First-principles data

compound & symmetry & case & theory & remark & theoretical smallest direct gap [eV] \\
\hline
FrGaO$_2$ & I-42d & -3.6% isotropic strain within the (001) plane & HSE06 hybrid DFT & - & 4.603 \\
GaGeO$_3$ & P-31m & - & DD-PBE0 & - & 4.965 \\
In3GaSb2As2 & P3m1 & - & PBEsol0 & doubtful: the k-mesh, or the interpolation on it, may be too coarse & 0.521 \\
Cd$_5$S$_4$Se & Imm2 & - & r2SCAN+rVV10 & - & 1.285 \\